Compound; Symmetry; Method; Result
rhombohedral IPTe; R3m; HSE06+D3; "calculated Eg^dir 1.26 eV; calculated band gap with SOC 0.75 eV; calculated density 5.70 g cm⁻³; signed distance to the hull of all other phases (positive above) 127 meV atom⁻¹"
trigonal GaLaLiN₄Nb; P3₁; hybrid DFT (HSE06); "calculated Eg^dir 3.75 eV; calculated band gap with SOC 3.49 eV"